First-principles data

rhombohedral Ba$_3$Gd$_4$O$_9$(02$\bar{2}$7) (R32) was studied in r2SCAN, where its surface energy γ equals 0.85 J/m2.